{"compound": "monoclinic HfO2(-111) hydroxylated to 2.3 bridged and 2.3 terminal OH groups/nm²", "system": "surface Hf atom (bonded to 6 O, and to N of the adsorbate; 1.5 Å below the adsorbate-free surface's top heavy atom) beside the adsorbed product of the step O-H* + Ta(NMe2)5 → O-Ta(NMe2)4* + HNMe2, adsorption density 0.76 nm⁻²", "method": "r²SCAN+rVV10", "remark": "the product may have lower forms", "shortest Hf–O bond length [Å]": 2.04, "d_max(Hf–O) [Å]": 2.21, "distance from surface Hf to the bonded N atom of the adsorbate [Å]": 2.36}
{"compound": "ferroelectric NbLiO3", "space_group": "No. 161", "system": "Cd replacing Nb", "method": "HSE", "remark": "a charge may not be stable; the host's gap is unsure", "(+3/+2) thermodynamic transition level above the valence band edge [eV]": 1.04, "(+3/+2) thermodynamic transition level below the conduction band edge [eV]": 4.09, "(+2/+1) thermodynamic transition level above the valence band edge [eV]": 1.21, "(+2/+1) thermodynamic transition level below the conduction band edge [eV]": 3.92}
{"compound": "amorphous In-Ga-Zn oxide (In:Ga:Zn = 2:1:3)", "system": "O atom (bonded to 2 In and 2 Zn; 2.64 Å from the defect) at an O vacancy holding one H (charge +1; as H on metal; the missing O was bonded to 3 In and 1 Zn; nearest metals In at 2.0 Å, In at 2.1 Å, Zn at 2.5 Å, In at 2.6 Å and Zn at 3.2 Å)", "method": "HSE06 on r²SCAN geometries", "remark": "such values missed their lab check; a learned potential made the glass", "C_Q(¹⁷O) [MHz]": -3.02}
{"compound": "the reaction SiH2I2* → SiH2I* + I* on Si-terminated TaSi2(10-12) precovered with 6.5 I per nm²", "system": "1.53 nm² cell", "method": "rev-vdW-DF2", "remark": "not checked against measurements; the surface itself rearranges; an adsorbed state may be short-lived; it may split as it lands; the layer rearranges into a higher form than its reference, and a lower one may exist; the search may have missed a lower arrangement of the layer", "ΔE of reaction with adsorbates at infinite separation [eV]": 1.30}
{"compound": "RhSi", "space_group": "No. 62", "system": "vacancy-assisted Al migration, at a Si lattice site with a paired Si vacancy, cell axes ordered b < a < c", "method": "r²SCAN", "remark": "this method missed its lab check", "activation energy of diffusion at a fixed vacancy concentration [eV]": 0.85}
{"compound": "HI(ads) on NbSi2(10-12) with Si termination and a precoverage of 9.8 Si/nm²", "system": "periodic surface cell of 1.53 square nanometres", "method": "rev-vdW-DF2", "remark": "an adsorbed state may be short-lived", "I–H bond distance in the adsorbate [Å]": 1.65}
{"compound": "adsorbed SiICH3 splitting into adsorbed CH3 and SiI on the C54-TiSi2(131) slab (Si/Ti-terminated, axes a < b < c)", "method": "rev-vdW-DF2", "remark": "not checked against measurements", "ΔE of reaction with adsorbates at infinite separation [eV]": -0.32}
{"compound": "excess Ca atom in non-crystalline La2Si2O7", "system": "charge state q = 0, lowest-energy site per supercell, averaged over supercells", "method": "r²SCAN", "remark": "a learned potential made the glass", "q_Bader(Ca) [e]": 1.63, "total spin magnetic moment [μB]": 0.0}
{"compound": "indium zinc oxide (amorphous, 1 In per 2 Zn)", "system": "O atom (bonded to 2 In and 2 Zn at 1.95 to 2.31 Å), quenched sample no. 3, free of defects", "method": "HSE06 on r²SCAN geometries", "remark": "such values missed their lab check; a learned potential made the glass", "C_Q(¹⁷O) [MHz]": 2.66}
{"compound": "amorphous Ga2O3", "system": "Ga atom (bonded to 5 O; to 4 O without the defect; 3.87 Å from the defect) at an O vacancy holding one H (charge +1; as H on metal; the missing O was bonded to 3 Ga; nearest metals Ga at 1.6 Å, Ga at 2.8 Å, Ga at 3.0 Å, Ga at 3.1 Å and Ga at 3.3 Å)", "method": "r²SCAN", "remark": "such values missed their lab check; a learned potential made the glass", "nuclear quadrupole coupling constant C_Q of ⁷¹Ga [MHz]": 21.6, "electric field gradient asymmetry parameter": 0.75}
{"compound": "indium zinc oxide (amorphous, 1 In per 1 Zn)", "system": "Zn atom (neighbours O at 1.87 and 1.91 Å; H at 1.66 Å; nearest metal Zn at 2.78 Å; 1.66 Å from the defect) at an O vacancy holding one H (charge 0; as H on metal; the missing O was bonded to 1 In and 2 Zn; nearest metals Zn at 1.8 Å, Zn at 1.9 Å, In at 2.7 Å, Zn at 3.2 Å and Zn at 3.7 Å)", "method": "LAK on r²SCAN geometries", "remark": "not checked against measurements; a learned potential made the glass; the isotropic part lacks core polarization; this form is never the stable one in HSE06", "⁶⁷Zn Fermi contact coupling constant [MHz]": -12.2, "⁶⁷Zn HFC tensor principal value of least magnitude [MHz]": -4.4, "⁶⁷Zn hyperfine principal value (intermediate in magnitude) [MHz]": -15.0, "largest-magnitude ⁶⁷Zn A-tensor principal component [MHz]": -17.2}
{"compound": "hexagonal La2O3", "system": "complex formed by Hf replacing La and Sr replacing La, lowest-energy structure taken separately for each charge", "method": "HSE", "remark": "the supercell may bias an open shell's anisotropy; unreliable, as a carrier is only weakly bound; not checked against measurements", "biaxial strain coefficient of the formation energy ((001) plane, tensile strain positive) in charge state -1, Fermi energy at the valence-band maximum [meV/%]": 43, "minimum ∂E_form/∂ε over orientations, uniaxial tension along [100] with lateral relaxation, charge state -1, Fermi level at E_v [meV/%]": 6, "upper limit over orientations of the formation energy vs. tensile strain slope, uniaxial stress along [100], charge -1, Fermi energy at the valence band edge [meV/%]": 9}
{"compound": "orthorhombic (oIII, Pca2_1) Hf0.5Zr0.5O2 with 1.56% of its oxygen sites left vacant without charge compensation", "system": "(111) layer under equibiaxial strain of +2%, one Hf16Zr16O63 special quasi-random cell, domain-wall-free switching through Pbcm with oxygen displaced across the cation layers", "method": "GGA-PBEsol", "remark": "not checked against measurements", "ferroelectric switching energy barrier [meV per formula unit]": 158.2, "energy of the polarization-reversed state with respect to the starting state, for a fixed dopant arrangement [meV per formula unit]": -2.9, "ferroelectric polarization P_s along c, half of the total reversal 2P_s [μC/cm2]": 69.5}
{"compound": "in-plane F diffusion at the Rh(111)/TiN(111) coincidence interface (N-terminated TiN)", "system": "16:13 heterointerface supercell, azimuthal angle 13.9°, misfit strain of -0.4% and -0.4% accommodated in TiN", "method": "r²SCAN", "remark": "this method missed its lab check; an idealized interface", "Q = E_f + E_m along [-101] (E_f = 0 if no defect must form) [eV]": 1.74, "Q = E_f + E_m along [1-21] (E_f = 0 if no defect must form) [eV]": 1.74}
{"compound": "fluorinated α-Al2O3(0001) with 10.2 F/nm²", "system": "ligand transfer F* + AlCl(CH3)2 → CH3* + AlFCl(CH3), which hands CH3 to a top Al atom (originally bonded to 2 O and 2 F), in-plane supercell area: 1.37 nm2", "method": "HSE06-D3(BJ)//r²SCAN+rVV10", "remark": "r2SCAN+rVV10 missed its lab check on barriers; a higher saddle may lie on the way; a more strongly bound state lies off this path; the starting site has a lower form", "E_a,overall (largest rise from any state to a later one, incl. desorption) [eV]": 1.37}
{"compound": "wz-AlN:Zn,Ti with 8.33% Zn and 8.33% Ti as percentages of all cation sites", "system": "biaxially strained (-1%) (0001) film, single Al40Zn4Ti4N48 SQS, coherent polarization reversal through the layered hexagonal phase", "method": "r²SCAN+rVV10", "remark": "this method missed its lab check; real films switch at far lower fields", "homogeneous-switching coercive field from the path's steepest slope, forward [MV/cm]": 35.9, "E_c (intrinsic, max. path slope, backward) [MV/cm]": 35.1}